Calculated properties

- FeKF₃ (space group Cmmm, #65): r²SCAN+U K 3p orbital occupancy per atom 6.0, VBM-referenced center of mass of the occupied K 3p partial DOS -13.40 eV, Fe 3d orbital occupancy per atom 6.1, VBM-referenced center of mass of the occupied Fe 3d partial DOS -3.35 eV, F 2p orbital occupancy per atom 5.8, VBM-referenced center of mass of the occupied F 2p partial DOS -5.23 eV
- Au₃Gd₃Sb₄ (space group I4̄3d, #220): r²SCAN+rVV10 Sb 5s orbital occupancy per atom 1.6, VBM-referenced center of mass of the occupied Sb 5s partial DOS -9.20 eV, Sb 5p orbital occupancy per atom 3.7, VBM-referenced center of mass of the occupied Sb 5p partial DOS -2.64 eV